First-principles data

CoAgNi$_{4}$Ga$_{2}$ (I4/mmm) by WC -> net magnetic moment 0.25 μB per atom
InGa2Al2P5 (R3m) by optB88-vdW -> calculated smallest direct gap 1.340 eV